Simulation summary

Formula	System	Theory	Remark	Result
Ge(100)-(2×1), with one H on each dimer atom	band of the skeletal bend at N bonded to two C and Hf (mixed with the torsion of CH3 bonded to C; skeletal bend at Hf bonded to Ge and three N; the lower in wavenumber of 2 such; one mode per cell) at the reacting site after the step Ge-H* + Hf(NEtMe)4 → Ge-Hf(NEtMe)3* + HNEtMe, 1.3 nm² cell	GGA-PBEsol	not checked against measurements; the product may have lower forms	infrared intensity (per cell, field normal to the surface) 0.0 km/mol
(101) surface of α-cristobalite SiO2 with 4.9 Q³ silanols/nm²	band of the antisymmetric C-H stretch of CH3 bonded to C (4 modes per cell) at the reacting site after the step O-H* + Hf(MeCp)2Me(OMe) → O-Hf(MeCp)2Me* + MeOH, cell area 1.6 nm²	GGA-PBEsol	not checked against measurements; the product may have lower forms; rough, from few k-points	infrared intensity (per cell, summed over both in-plane directions) 19 km/mol
amorphous InGaZnO4 with a surface OH density of 6.9 nm⁻²	band of the scissor of SiH2 bonded to two O (one mode per cell) at the reacting site after the step O-H* + O-SiH2(NHtBu)* → (O)2SiH2* + tBuNH2 (earlier: SiH2(NHtBu)2 binds at O-H and loses NHtBu as tBuNH2), cell area 1.2 nm²	GGA-PBEsol	not checked against measurements; one small patch, and a learned potential made the glass; the product may have lower forms; rough, from few k-points	infrared intensity (per cell, summed over both in-plane directions) 190 km/mol
hydroxylated (0001) surface of hexagonal La2O3 with 10.0 OH groups per square nanometer	band of the bend of OH bonded to three La (the highest in wavenumber of 3 such; one mode per cell) at the reacting site before the step O-H* + MoO2Cl2 → O-MoO2Cl* + HCl, cell area 1.2 nm²	r2SCAN+rVV10	not checked against measurements; one of several forms of this termination	infrared intensity (per cell, field normal to the surface) 2.2 km/mol
hydroxyl-terminated monoclinic HfO2(-111) with 2.3 terminal and 2.3 bridged OH per nm²	band of the bend of OH bonded to three Hf (mixed with the antisymmetric Mo-O stretch of O bonded to Hf and Mo; motion of the slab's own bonds; the lower in wavenumber of 2 such; one mode per cell) at the reacting site after the step O-H* + O-MoO2Cl* → (O)2MoO2* + HCl (earlier: MoO2Cl2 binds at O-H and loses Cl as HCl), cell area 1.3 nm²	rev-vdW-DF2	not checked against measurements; other bonds also changed, which the equation doesn't show; the product may have lower forms; less sure, as it couples to atoms that were held	infrared intensity (per cell, field normal to the surface) 0.8 km/mol
Si(100)-(2×1) with coadsorbed OH and H (one pair per dimer, all OH along one edge of the dimer row)	band of the bend of OH bonded to Si (mixed with the Si-O stretch of OH bonded to Si; motion of the slab's own bonds; 4 modes per cell), cell area 1.2 nm²	rev-vdW-DF2	not checked against measurements	infrared intensity (per cell, field normal to the surface) 79 km/mol
bare Ru(0001)	band of the skeletal bend at CH bonded to two C and N (mixed with the rock of CH3 bonded to C; Ru-N stretch of N bonded to two C and Ru; the highest in wavenumber of 3 such; one mode per cell) at the reacting site after the step SiH3(NiPr2) → SiH3* + NiPr2*, 1.0 nm² cell	rev-vdW-DF2	not checked against measurements; the product may have lower forms	infrared intensity (per cell, field normal to the surface) 0.5 km/mol
clean Mo(110) surface	band of the rock of CH3 bonded to three Mo (mixed with the symmetric Mo-C stretch of CH3 bonded to three Mo; the lower in wavenumber of 2 such; one mode per cell) at the reacting site after the step GaMe3 → GaMe2* + Me*, cell area 1.1 nm²	rev-vdW-DF2	not checked against measurements; the product may have lower forms	infrared intensity (per cell, field normal to the surface) 0.1 km/mol
bare (-111) surface of monoclinic ZrO2	band of the Mo-O stretch of O bonded to Mo and Zr (the higher in wavenumber of 2 such; one mode per cell) at the reacting site after the step MoO2Cl2 → MoO2Cl* + Cl*, cell area 1.3 nm²	rev-vdW-DF2	not checked against measurements; the product may have lower forms	infrared intensity (per cell, field normal to the surface) 9.0 km/mol
β-Si3N4(10-10) with 4.5 NH2 and 4.5 NH per nm²	band of the Si-N stretch of NH bonded to Hf and Si (mixed with the Si-N stretch of NH2 bonded to Si; one mode per cell) at the reacting site after the step N-H* + HfCl4 → N-HfCl3* + HCl, 1.3 nm² cell	r2SCAN+rVV10	not checked against measurements; the product may have lower forms	infrared intensity (per cell, field normal to the surface) 140 km/mol